Calculated properties

LDA predicts that GaBN2 (P3m1) (+1% biaxial strain in the (0001) plane) has a calculated E$_{g}$ of 3.4 eV.
HSE06 predicts that ScCu2GeP (I4mm) has a calculated E$_{g}$ of 0.0 eV.
GW (G0W0 from PBEsol) gives C$_{2}$H$_{5}$N$_{3}$S$_{3}$ (#9) a calculated E$_{g}$ of 3.3 eV.
r2SCAN gives ScIn2SiSe2 (C2/c) (at 1 GPa) a calculated E$_{g}$ of 0.0 eV.